Simulation summary

cubic SrTiO3 (Pm-3m), Ba on Sr's site; DD-RSH-CAM; nearest-neighbour Ba–O distance, charge state 0 2.79 Å; displacement of Ba from the lattice site in charge state 0 0.00 Å
HfZrO4 (HZO) (P21), Ba-on-Hf substitution (BaHf), chemically ordered alloy; DFT-HSE06 (remark: this charge state isn't settled); nearest-neighbour Ba–O distance, charge state +4 2.43 Å; displacement of Ba from the lattice site in charge state +4 0.59 Å; nearest-neighbour Ba–O distance, charge state +1 2.45 Å; displacement of Ba from the lattice site in charge state +1 0.41 Å; nearest-neighbour Ba–O distance, charge state 0 2.44 Å; displacement of Ba from the lattice site in charge state 0 0.46 Å